Compound  Space group  System  Method  Remark  Result
amorphous Ga-Zn oxide (Ga:Zn = 2:1)  -  O atom (neighbours Ga at 1.76 Å (which has 4 O), Ga at 1.77 Å (4 O); 3.58 Å from the defect) at an O vacancy (charge +2; the missing O was bonded to 3 Ga and 1 Zn; nearest metals Ga at 2.4 Å, Ga at 2.4 Å, Ga at 2.5 Å, Zn at 2.7 Å and Zn at 3.0 Å)  r2SCAN ΔSCF  not checked against measurements; a learned potential made the glass; includes a lasting rearrangement of the glass; without the cell's charged background, about 0.2 eV higher per unit of positive charge  O 1s XPS binding energy shift vs. the mean over O atoms in the defect-free film -0.62 eV
interstitial-type O defect near the boundary of non-crystalline SiO₂ on non-crystalline InGaZnO₄  -  defect 5.7 Å deep in amorphous InGaZnO₄ from interface 1, attached to 1 In, 1 O and 1 Zn when its charge is +2, to 2 Ga, 1 In and 1 Zn when it is -2  TASK  one site in one model; the glass itself may hold the carrier; includes a wider rearrangement of the stack; the defect moves or rebonds away from this site; not converged with the cell's size; its depth differs with its charge; the same calculation in HSE06 missed its lab check  thermodynamic transition level ε(0/-2) relative to the valence band maximum of amorphous InGaZnO₄ 0.92 eV
zircon-type ZrSiO₄  -  complex of a P substitutional on Si and a F substitutional on O (PSi–FO), charge -1, spin 1/2, about C1 symmetry, nucleus: Si with 4 O at 1.60 to 1.63 Å, 3.65 Å from the atom with the most spin  HSE06 hybrid DFT  this charge is never the stable one; the isotropic part lacks core polarization  ²⁹Si principal hyperfine coupling constant (smallest in magnitude) -9.50 MHz; ²⁹Si A-tensor principal component of second-largest magnitude -9.81 MHz; silicon-29 hyperfine interaction along the principal axis of strongest coupling -11.3 MHz
[Au(C₅H₇O₂)(OH)(H₂O)₂]⁺(aq)  -  square planar, singlet, ligand bound by 1 C; ligand, in any protonation state: acetylacetonate  B3LYP-D4/C-PCM with no outer waters  -  highest harmonic vibrational frequency 3778 cm^-1
rhombohedral LiNbO₃  R3c  Ni substitutional on Nb (NiNb), chemical potentials referenced to the elemental phases  HSE06 hybrid DFT  a hybrid suits this metal reservoir poorly; not checked against measurements  defect formation enthalpy with the Fermi energy at midgap 7.83 eV; stable charge state q at midgap E_F -3 e; energy of formation for net charge +2 with the electron chemical potential at the VBM 7.04 eV; energy of formation for net charge +1 with the electron chemical potential at the VBM 8.43 eV; energy of formation for net charge -3 with the electron chemical potential at the VBM 15.53 eV
rutile TiO₂  P4₂/mnm  Ni substitutional on Ti (NiTi), charge +2, spin 1, about Cs symmetry, nucleus: Ni with 6 O at 1.85 to 1.87 Å, part of the defect, 1.86 Å from the atom with the most spin  HSE06 hybrid DFT  a lower, rearranged state exists; the ground state is unsure  spin density integrated over the atom's Voronoi cell -0.043 electrons; local s-channel spin population (PAW-sphere projection) -0.005 electrons; p-projected spin magnetization within the atom's PAW sphere -0.010 electrons; N_d↑ − N_d↓ in the atom's PAW sphere -0.033 electrons
gas-phase conversion of Al(CH₃)(NH₂)Cl to Al(NH₂)₂Cl via protonolysis by NH₃ with release of CH₄  -  -  ωB97M-V//ωB97X-D3(BJ)  -  reaction enthalpy ΔH_r (298 K) -83.5 kJ/mol; free enthalpy of reaction Δ_rG at 100 °C and 1 bar -76.8 kJ/mol; free enthalpy of reaction Δ_rG at 200 °C and 1 bar -75.4 kJ/mol; free enthalpy of reaction Δ_rG at 300 °C and 1 bar -74.0 kJ/mol; free enthalpy of reaction Δ_rG at 400 °C and 1 bar -72.8 kJ/mol
gaseous IrOCl(CO)2  -  -  ωB97M-V//ωB97X-D3(BJ)  a ground state's spin is unsure; strong spin-orbit coupling is left out  E(singlet) − E(triplet) 20.2 kJ/mol
a-InZnO (In:Zn = 1:3)  -  O atom (neighbours Zn at 2.00 Å (which has 4 O), Zn at 2.02 Å (4 O), In at 2.20 Å (5 O), Zn at 2.20 Å (5 O); 3.04 Å from the defect) at an O vacancy holding one H (charge 0; as H on metal; the missing O was bonded to 1 In and 3 Zn; nearest metals Zn at 1.6 Å, In at 2.1 Å, Zn at 2.1 Å, Zn at 2.1 Å and Zn at 3.1 Å)  r2SCAN meta-GGA  not checked against measurements; a learned potential made the glass; it may ionize in a larger cell; this form is never the stable one in HSE06  Fermi contact coupling A_iso of ¹⁷O -51.0 MHz; smallest-magnitude ¹⁷O A-tensor principal component -39.5 MHz; principal value of A(¹⁷O) with the second-largest magnitude -39.8 MHz; ¹⁷O hyperfine tensor eigenvalue of greatest magnitude -73.8 MHz
fluorinated β-Ga₂O₃(010) with 11.6 F/nm²  -  reaction Ga* + 3 F* + 3 Hdmae(g) → Ga vacancy + Ga(dmae)3(g) + 3 HF(g) (dmae = 2-dimethylaminoethoxide) at a top Ga atom (originally bonded to 3 F and 2 O), 1.37 nm² slab cell  rev-vdW-DF2//r2SCAN+rVV10  r2SCAN+rVV10 missed its lab check on which materials etch; the surface is metastable, as it has a lower form  ΔE_rxn per atom removed (overall reaction) 3.37 eV
•N≡Si2Ga dangling bond with an added F, near the interface of Si₃N₄ on polar-face Al₀.₂₅Ga₀.₇₅N  -  amorphous Si₃N₄ on Al₀.₂₅Ga₀.₇₅N(0001) (metal polarity), interface 1, 1.3 Å into the Si₃N₄  HSE06 hybrid DFT  one site in one model; the carrier is trapped on other atoms nearby; the site was built around H, so may be tight; a lower structure may be missing; the passivant also bonds to other atoms; not checked against measurements  energy gain on capture of a free F atom (positive if bound) without change of the charge state 0 1.61 eV
hydroxylated (101) face of α-cristobalite SiO₂ with 4.9 OH nm⁻² present as single silanols  -  band of the antisymmetric Si-C stretch of CH3 bonded to Si (mixed with the rock of CH3 bonded to Si; one mode per cell) at the reacting site before the step O-SiMe3* + GaMe3 → O-GaMe2* + SiMe4 (earlier: SiMe3(NMe2) binds at O-H and loses NMe2 as HNMe2), 1.6 nm² per periodic cell  r2SCAN+rVV10  less sure, as it couples to atoms that were held  participation of the named motion in the band 43 %
OH/4H-SiC(0001) (1 OH on every top-layer Si)  -  surface O atom (bonded to Si, and to Si of the adsorbate; level with the adsorbate-free surface's top heavy atom) beside the adsorbed product of the step O-H* + SiH3(NiPr2) → O-SiH3* + HNiPr2, adsorbed at a surface density of 1.02 × 10¹⁴ per cm²  r2SCAN+rVV10  an idealized termination; the product may have lower forms  O–Si bond length 1.62 Å; oxygen–silicon bond distance to the adsorbate 1.62 Å
solid Ca(C14H23)2(thf) (C14H23 has SMILES CC(C)c1cc(C(C)C)c(C(C)C)[cH-]1)  -  molecular crystal, space group C2/c, 2 formula units per primitive cell, hypothetical packing copied from the Sr analogue  r2SCAN-D4//rev-vdW-DF2  the same calculation in rev-vdW-DF2 missed its lab check on differences between like compounds  subl. enthalpy (298 K) 148.0 kJ/mol
θ-TaN(0001), with a full layer of NH in the places of the next N  -  Ta atom (in Cl3H2NTa; bonded to N and 3 Cl, and to N of the surface) of the adsorbed product of the step N-TaCl4* + NH2 → N-TaCl3(NH2)* + Cl (earlier: TaCl5 binds at N-H and loses Cl as HCl), adsorbed at a surface density of 1.12 × 10¹⁴ per cm²  PBEsol ΔSCF on r2SCAN+rVV10 geometries  its lab check passed, but had no case like this; an idealized termination; the slab is probably too thin, so it may be 0.4 eV off; the product may have lower forms; less sure for a transition metal in a compound  binding energy offset of the tantalum 4f7/2 photoemission peak from the substrate's own peak 0.99 eV
ZrCl₄ adsorbed on the bare (111) surface of Ge in a (2×2) adatom plus rest-atom reconstruction  -  molecular adsorbate, areal density 0.60 nm⁻²  r2SCAN+rVV10  -  net QTAIM charge of the adsorbate -0.21 e; adsorbate-induced shift of the vacuum level 0.73 eV
gaseous VS  -  name: vanadium monosulfide  binary-encounter-Bethe (BEB) theory on G0W0 levels//ωB97X-D3(BJ)  not checked against measurements  k_iz (Maxwellian, T_e = 2 eV) 1e-15 m³/s; k_iz (Maxwellian, T_e = 3 eV) 5.5e-15 m³/s; k_iz (Maxwellian, T_e = 5 eV) 2.5e-14 m³/s; k_iz (Maxwellian, T_e = 10 eV) 9.3e-14 m³/s
third transition state in the aqueous oxidation of the Si-C bond of Si(OH)F2-CH2SiH3 (a cluster model of SiC or SiCO) by H2O2 with F⁻  -  3 further explicit waters, etchant at 1 mol/L, its parts already together, multistep oxidation; at this point: C-O forms, Si-C breaks, O-O breaks and H transfer  ωB97M-V/SMD//B3LYP-D4  probably too high, as this functional overestimates saddles with a long O-O bond  Wiberg bond index of the Si–C bond to the leaving group 0.51; IAO charge on the central Si atom 1.87 e; net atomic charge of the leaving C from IAO population analysis -1.02 e
reaction Ni(EtCp)2* + H* → Ni(EtCp)* + EtCpH* on Al-terminated Ni2Al3(10-11)  -  EtCpH: 1-ethylcyclopentadiene  r2SCAN+rVV10//rev-vdW-DF2  this method puts whole depositions too far uphill  reaction energy with each species adsorbed separately -3.18 eV
amorphous Ga-Zn oxide (Ga:Zn = 1:5)  -  O atom (bonded to 4 Zn; 3.99 Å from the defect) at an O vacancy (charge +2; the missing O was bonded to 2 Ga and 1 Zn; nearest metals Ga at 1.9 Å, Zn at 2.2 Å, Zn at 3.3 Å, Zn at 3.5 Å and Zn at 3.5 Å)  r2SCAN meta-GGA  such values missed their lab check; a learned potential made the glass; includes a lasting rearrangement of the glass  NQCC C_Q for ¹⁷O 2.88 MHz; EFG asymmetry parameter η 0.48
hexagonal GaN  -  complex of a Zn substitutional on Ga and a F substitutional on N (ZnGa–FN), charge state +1, Cs symmetry  r2SCAN meta-GGA  -  average F–Ga bond length over 3 bonds to the defect F 2.133 Å; total magnetic moment (spin contribution) 0 μB
Ru₂Al₃  I4/mmm  structure type Os₂Al₃, tensile axis ∥ [110], other σ_ij = 0  DFT (PBEsol)  not checked against measurements; in r2SCAN an instability sets in before the peak  engineering tensile strain at peak stress 27.5 %
Cu on the Si site at the Si-terminated CoSi₂(111)/Si-terminated 3C-SiC(111) coincidence interface  -  solute in place of Si, 0.5 Å away from the interface plane, areal density one solute per 1.10 nm², 9:13 cell matching, rotation angle 13.9°, SiC in-plane strains of 1.5% and 1.5%  r2SCAN meta-GGA  not checked against measurements; an idealized interface, with no sites tried inside the SiC  E_seg relative to a substitutional site in bulk CoSi₂ (negative if bound) -0.31 eV
GaAs(100)-(2×2), ending in As dimers with one H each  -  etch step *Ga + *AsH + HF(g) + HF(g) → *Ga-F + *AsH-H + HF(g) (HF splitting its H-F bond over Ga and AsH, with a second HF as the proton's relay), 1.28 nm² cell  HSE06-D3(BJ)//r2SCAN+rVV10  not checked against measurements  energy barrier from the adsorbed state 1.23 eV; ΔE_TS (relative to the separated reactants) 0.45 eV; reverse activation energy from an intermediate 0.91 eV